Calculated properties

Calculations on Ta at an Al site of the [1$\bar{1}$0] Σ9 (221) symmetric tilt grain boundary in NiAl with the CsCl structure (1 solute atom per 0.74 nm²) with GGA-PBEsol (remark: not checked against measurements) yield an impurity segregation energy at the most favourable site with respect to a substitutional lattice site in bulk NiAl (negative = exothermic) of -0.70 eV.